With PBEsol, we obtain for a neutral As antisite on the In site (As_In) (site 3 of 6) in rhombohedral AlAs6In6Sb (R3m) (42-atom cell) (remark: doubtful: it relaxed to a cell whose proportions differ from the given one's by over 8%) a M_tot per cell of 0.209 μ_B and a largest on-site spin moment of 0.039 μ_B.
Calculations on Pd on the As site (Pd_As) (6-fold site) in monoclinic As2Se3 (C2/m) (1 in 12) with PBEsol+SOC (remark: doubtful: the moment doesn't fit the electron count, so bands are partly filled on this k-mesh) yield a M_tot per cell of 0.640 μ_B, a largest on-site spin moment of 0.180 μ_B and a largest absolute orbital contribution to an atom's magnetic moment of 0.012 μ_B.
Calculations on Fe substituting for Ga in Nb2GaC MAX phase (P63/mmc) (12.5% Fe) with PBEsol (remark: doubtful) yield a M_tot per cell of 2.413 μ_B.
Calculations on a neutral Ba vacancy in Ba6ZrS8 (Fm-3m) (30-atom cell) with AM05 (remark: doubtful: the moment doesn't fit the electron count, so bands are partly filled on this k-mesh) yield a M_tot per cell of 1.762 μ_B and a largest on-site spin moment of 0.218 μ_B.